DFT results

tetragonal ordered Ge0.25Si0.75 (space group P-4m2), Li interstitial defect, atomically ordered alloy, each species in equilibrium with its pure elemental phase
functional: hybrid DFT (HSE06)
remark: a lower state may be missing; not checked against measurements
formation energy ΔE_f with the Fermi level at the center of the bandgap: -0.08 eV
most stable charge state with the Fermi level at midgap: 1 e
defect formation energy at the valence band maximum (q = +1): -0.55 eV

anatase TiO2, Na interstitial defect, μ_i = μ_i(pure element) for every species
functional: hybrid DFT (HSE06)
remark: a lower state may be missing; not checked against measurements
formation energy ΔE_f with the Fermi level at the center of the bandgap: -1.50 eV
most stable charge state with the Fermi level at midgap: 1 e
defect formation energy at the valence band maximum (q = +1): -3.34 eV